Calculated properties

At the r²SCAN+rVV10 level, the band of the rock of CH3 bonded to Mo (mixed with the Mo-C stretch of CH3 bonded to Mo; the lower in wavenumber of 2 such; one mode per cell) at the reacting site after the step O-MoCl4* + AlMe3 → O-MoMeCl3* + AlMe2Cl (earlier: MoCl5 binds at O-H and loses Cl as HCl) on SiO2(101) (α-cristobalite, 4.9 single silanols/nm²) (1.6 nm² cell) (remark: such values missed their lab check in r2SCAN+rVV10; the product may have lower forms) shows a harmonic frequency of 643 cm⁻¹ and a vibrational wavenumber in the harmonic approximation with hydrogen exchanged for deuterium of 532 cm⁻¹. At the r²SCAN molecular dynamics level, a recoiling P atom in cubic GaP in F-43m (bonded to 4 Ga, 144-atom cell at 0 K, kicked along [0.17 -1 0.01], 48° from pointing at a bonded neighbour, on a line that passes 1.6 Å from the Ga atom 4.2 Å ahead, one trajectory after a recoil of 17.2 eV) shows a displacement of the primary knock-on atom from its lattice site at 435.99 fs of 5.67 Å. At the G0W0@ωB97X-D3(BJ)//ωB97X-D3(BJ) level, gaseous CuF(OH) (name: fluoro(hydroxo)copper) (remark: not checked against measurements) shows a binding energy of occupied level 7, counted from the highest, with levels of like energy grouped of 13.6 eV, a binding energy of occupied level 8, counted from the highest, with levels of like energy grouped of 13.6 eV, a binding energy of occupied level 9, counted from the highest, with levels of like energy grouped of 13.7 eV, a binding energy of occupied level 10, counted from the highest, with levels of like energy grouped of 14.0 eV, a binding energy of occupied level 11, counted from the highest, with levels of like energy grouped of 14.6 eV and a binding energy of occupied level 12, counted from the highest, with levels of like energy grouped of 14.6 eV. According to optB88-vdW//rev-vdW-DF2, the reaction N2O* → NO* + N* on Ru(0001) precovered with 1.9 (Cp) per nm² (1.59 nm² cell) (remark: the same calculation in rev-vdW-DF2 missed its lab check on clean surfaces' barriers) has an E_TS − E_IS, with the adsorbed reactant as initial state of 0.14 eV, an activation energy of the reverse reaction from the separately adsorbed products of 2.15 eV and a transition-state energy relative to the gas-phase reactant of -1.35 eV. At the r2SCAN meta-GGA level, Y on Al's site in Ru2Al3 in I4/mmm (the lowest of the inequivalent sites) shows a q_Bader(Y) of 1.49 e, an atomic magnetic moment of yttrium of 0 Bohr magnetons, an Ω_rel of 13.3 Å3, a closest Y-Ru contact of 2.75 Å and a closest Y-Al contact of 2.87 Å. According to r²SCAN ΔSCF on r²SCAN+rVV10 geometries, an O atom (in a molecule with no bond to the surface; bonded to H and C; donating an H bond to O) of intact adsorbed tBuCOOH on hydroxylated α-Al2O3(0001) slab carrying 15.3 bridging OH groups per square nanometer of surface (coverage 0.73 per nm²) (remark: not checked against measurements) has a core-level O 1s binding-energy shift (relative to O bonded to H and C in gaseous tBuCOOH) of -2.45 eV, an initial-state part of the O 1s shift (relative to O bonded to H and C in gaseous tBuCOOH) of -1.06 eV and a final-state (screening) part of the O 1s shift (relative to O bonded to H and C in gaseous tBuCOOH) of -1.39 eV. According to r2SCAN meta-GGA, an O vacancy holding one H in amorphous In-Al-Zn oxide (In:Al:Zn = 3:1:2) (charge -1, with H bonded to Zn at 1.69 Å, In at 1.97 Å, and 2.78 Å from the nearest O) (remark: a learned potential made the glass; this method's wavenumbers just missed their lab check) has a highest hydrogen mode frequency, harmonic of 1368 cm⁻¹ and a Q_B(H) of -0.47 e. According to ωB97M-V/SMD//B3LYP-D4, Si–Si bond cleavage in the silicon cluster model SiH(OH)2-SiH3 by OH⁻ in the presence of N(CH3)4⁺ in aqueous solution (3 further explicit waters, etchant at 1 mol/L, its parts already together, associative path) (remark: this method missed its lab check; no saddle was found, so a constrained structure stands in for it) has a free energy of the Si–O bond-forming transition state TS1 relative to the isolated reactants at 25 °C of 24.8 kJ/mol.